Task: estimate the HSE06 at r2SCAN's lattice result for the V_C–N_C complex in 4H-silicon carbide (4H polytype, charge 0, Cs symmetry, atom: the defect's N, with 3 Si as neighbours).
Answer: single-atom (Einstein) wavenumber (stiffest axis, with all other atoms held) 721 cm-1

Q: What does PBEsol at r2SCAN's lattice give for the Si_i–As_Si complex in silicon (charge +1, C1 but nearly Cs symmetry, atom: the defect's Si, with 6 Si and 1 As as neighbours) (remark: the structure may be metastable in r2SCAN; further local modes may be missing)?
A: The single-atom (Einstein) wavenumber (stiffest axis, with all other atoms held, 64-site cell, one k-point) is 343 cm-1.